DFT results

| compound | symmetry | functional | ΔH$_{mix}$ relative to Cu$_{2}$CdGeTe$_{4}$ (C2) and Cu$_{2}$ZnGeTe$_{4}$ (C2) [meV atom⁻¹] |
|---|---|---|---|
| monoclinic CdCu$_{4}$Ge$_{2}$Te$_{8}$Zn | C2 | DFT (PBEsol) | 2.186 |